Calculated properties

| formula | space group | case | method | result |
|---|---|---|---|---|
| orthorhombic Cd₂MgTe₃ | No. 36 | on the lattice of MgHg2Te3 | HSE06 | average nearest-neighbor distance ⟨d_NN⟩ 2.811 Å; mean distance d_avg of the 4 nearest atoms from the Cd site 2.843 Å |
| tetragonal Hg₃AuCa | No. 107 | on the lattice of CaAuZn3 | r2SCAN | average nearest-neighbor distance ⟨d_NN⟩ 2.635 Å; average distance from the Hg site to its first coordination shell 2.728 Å |
| trigonal CoFe₂ | No. 164 | +3% biaxial strain in the (0001) plane, other dimensions held | r2SCAN | average nearest-neighbor distance ⟨d_NN⟩ 2.461 Å; shortest Fe–neighbor distance in the first coordination shell 2.461 Å; maximum distance from Fe to its first-shell neighbors 2.524 Å |
| trigonal Sn₆SSe₄Te | No. 156 | on the lattice of Ge6SSe4Te | PBEsol | average nearest-neighbor distance ⟨d_NN⟩ 2.791 Å; average distance from the Sn site to its first coordination shell 2.799 Å |
| CrB-type TaB | - | +1.6% biaxial strain in the (001) plane, other dimensions held | r2SCAN | average nearest-neighbor distance ⟨d_NN⟩ 2.152 Å; shortest Ta–neighbor distance in the first coordination shell 2.416 Å; maximum distance from Ta to its first-shell neighbors 2.614 Å |
| La3GaC | Pm-3m | on the lattice of Gd3GaC | PBEsol | average nearest-neighbor distance ⟨d_NN⟩ 2.621 Å; mean distance d_avg of the 2 nearest atoms from the La site 2.421 Å |
| orthorhombic IrCoRu₂Mo₂Si₆ | No. 42 | +2.4% shear strain between [010] and [001] | r2SCAN | average nearest-neighbor distance ⟨d_NN⟩ 2.384 Å; shortest Ir–neighbor distance in the first coordination shell 2.467 Å; maximum distance from Ir to its first-shell neighbors 2.526 Å |
| tetragonal Al₂GaScN₄ | No. 111 | +1.5% biaxial strain in the (001) plane, other dimensions held | r2SCAN | average nearest-neighbor distance ⟨d_NN⟩ 1.958 Å; shortest Ga–neighbor distance in the first coordination shell 1.999 Å; maximum distance from Ga to its first-shell neighbors 1.999 Å |
| tetragonal AlZr₆Ag | No. 123 | on the lattice of MgZr6Al | PBEsol | average nearest-neighbor distance ⟨d_NN⟩ 3.078 Å; mean distance d_avg of the 12 nearest atoms from the Ag site 3.106 Å |
| CdZn3W4O16 | P2 | +2% biaxial strain in the (100) plane, other dimensions held | r2SCAN | average nearest-neighbor distance ⟨d_NN⟩ 1.883 Å; shortest O–neighbor distance in the first coordination shell 1.783 Å |
| tetragonal ordered In₀.₈Al₀.₂As | No. 119 | on the lattice of In4AlP5 | r2SCAN | average nearest-neighbor distance ⟨d_NN⟩ 2.503 Å; mean distance d_avg of the 4 nearest atoms from the As site 2.519 Å |
| monoclinic In₃AsS₂Se₄ | No. 8 | on the lattice of Sb3AsS2Se4 | r2SCAN+D3(BJ) | average nearest-neighbor distance ⟨d_NN⟩ 2.600 Å; mean distance d_avg of the 6 nearest atoms from the In site 2.755 Å |
| SnHfS2Se2 | P3m1 | on the lattice of SnPtS2Se2 | r2SCAN+rVV10 | average nearest-neighbor distance ⟨d_NN⟩ 2.587 Å; mean distance d_avg of the 6 nearest atoms from the Hf site 2.594 Å |
| tetragonal Ag₂GeMoN₄ | No. 82 | on the lattice of Na2GeMoN4 | HSE06 | average nearest-neighbor distance ⟨d_NN⟩ 2.001 Å; mean distance d_avg of the 4 nearest atoms from the Ag site 2.466 Å |
| kesterite-type ZnCu₂GeS₄ | - | +3% biaxial strain in the (110) plane, other dimensions held | HSE06 | average nearest-neighbor distance ⟨d_NN⟩ 2.306 Å; shortest Zn–neighbor distance in the first coordination shell 2.383 Å; maximum distance from Zn to its first-shell neighbors 2.397 Å |
| trigonal Ca₃SSe₂ | No. 164 | on the lattice of Sr3SSe2 | r2SCAN | average nearest-neighbor distance ⟨d_NN⟩ 3.090 Å; mean distance d_avg of the 6 nearest atoms from the Ca site 3.101 Å |
| triclinic V₂Mn₃O₈ | No. 2 | on the lattice of Zn3V2O8 | r2SCAN | average nearest-neighbor distance ⟨d_NN⟩ 1.785 Å; average distance from the Mn site to its first coordination shell 2.047 Å |
| B19 AuTi | - | +1.5% biaxial strain in the (001) plane, other dimensions held | r2SCAN | average nearest-neighbor distance ⟨d_NN⟩ 2.867 Å; shortest Au–neighbor distance in the first coordination shell 2.867 Å; maximum distance from Au to its first-shell neighbors 3.006 Å |
| Rb4H4TeSSe2 | Cm | on the lattice of Cs4H4TeSSe2 | r2SCAN | average nearest-neighbor distance ⟨d_NN⟩ 2.114 Å; average distance from the Rb site to its first coordination shell 3.719 Å |
| trigonal Sc₆O | No. 162 | -4.5% uniaxial strain along [0001], other dimensions held | r2SCAN | average nearest-neighbor distance ⟨d_NN⟩ 2.217 Å; shortest O–neighbor distance in the first coordination shell 2.217 Å; maximum distance from O to its first-shell neighbors 2.217 Å |
| rhombohedral ScC₃O₆H₃ | No. 160 | on the lattice of YC3O6H3 | r2SCAN | average nearest-neighbor distance ⟨d_NN⟩ 1.258 Å; mean distance d_avg of the 9 nearest atoms from the Sc site 2.452 Å |
| rhombohedral Y₂CdSiO₆ | No. 148 | on the lattice of CdLa2SiO6 | HSE06 | average nearest-neighbor distance ⟨d_NN⟩ 1.960 Å; mean distance d_avg of the 3 nearest atoms from the Y site 2.251 Å |
| orthorhombic Ti₂HfGeO₈ | No. 65 | on the lattice of HfSn2GeO8 | r2SCAN | average nearest-neighbor distance ⟨d_NN⟩ 1.986 Å; mean distance d_avg of the 6 nearest atoms from the Ti site 2.021 Å |
| orthorhombic Al₃GaSb₂Bi₂ | No. 42 | -3% uniaxial strain along [010], other dimensions held | HSE06 | average nearest-neighbor distance ⟨d_NN⟩ 2.664 Å; shortest Al–neighbor distance in the first coordination shell 2.648 Å; maximum distance from Al to its first-shell neighbors 2.716 Å |
| tetragonal ordered Ba₀.₈Ca₀.₂Te | No. 139 | +2.4% biaxial strain in the (110) plane, other dimensions held | HSE06 | average nearest-neighbor distance ⟨d_NN⟩ 3.414 Å; shortest Te–neighbor distance in the first coordination shell 3.327 Å; maximum distance from Te to its first-shell neighbors 3.682 Å |
| monoclinic MoCrLa₂O₈ | No. 5 | +3% uniaxial strain along [001], other dimensions held | PBEsol | average nearest-neighbor distance ⟨d_NN⟩ 1.897 Å; shortest Mo–neighbor distance in the first coordination shell 1.784 Å; maximum distance from Mo to its first-shell neighbors 1.804 Å |
| RbCdP | P63/mmc | on the lattice of KCdP | HSE06 | average nearest-neighbor distance ⟨d_NN⟩ 2.888 Å; mean distance d_avg of the 12 nearest atoms from the Rb site 3.580 Å |
| cubic LiRbSO₄ | No. 216 | on the lattice of CsLiSO4 | HSE06 | average nearest-neighbor distance ⟨d_NN⟩ 1.790 Å; mean distance d_avg of the 16 nearest atoms from the Rb site 3.308 Å |
| orthorhombic Sb₂Se₃ | No. 62 | -3% biaxial strain in the (010) plane, other dimensions held | HSE06+D3 | average nearest-neighbor distance ⟨d_NN⟩ 2.635 Å; shortest Se–neighbor distance in the first coordination shell 2.591 Å; maximum distance from Se to its first-shell neighbors 2.761 Å |
| LiAgAl2Se4 | I-42m | +3.6% shear strain between [110] and [001] | r2SCAN | average nearest-neighbor distance ⟨d_NN⟩ 2.449 Å; shortest Al–neighbor distance in the first coordination shell 2.405 Å; maximum distance from Al to its first-shell neighbors 2.419 Å |
| AsGa3N4 | R3m | on the lattice of InGa3N4 | r2SCAN | average nearest-neighbor distance ⟨d_NN⟩ 1.970 Å; mean distance d_avg of the 4 nearest atoms from the As site 2.160 Å |
| orthorhombic BiAg₃ | No. 59 | on the lattice of Ag3Sb | r2SCAN | average nearest-neighbor distance ⟨d_NN⟩ 2.894 Å; mean distance d_avg of the 12 nearest atoms from the Bi site 3.044 Å |